Formula	Space group	Case	Theory	Remark	Result
ordered In0.5Al0.5N(11-20) surface	P3m1	6.6 Å film	HSE06@PBE	-	VBM depth below vacuum 6.20 eV
Li2SnN2(10-11) surface	P-3m1	10.1 Å film	PBE	-	surface energy 0.72 J m⁻²
ordered Cs0.5K0.5Br(11-20) surface	P-3m1	7.1 Å film	HSE06@PBE	-	computed band gap 4.94 eV
alpha-TiNBr	Pmmn	S substituting for Br, 12.5% S	PBE+D3(BJ)	doubtful: the moment doesn't fit the electron count, so bands are partly filled on this k-mesh	computed largest eigenvalue gap in the neighborhood of the Fermi level 0.669 eV; computed energy separation between the highest filled and lowest empty states 0.000 eV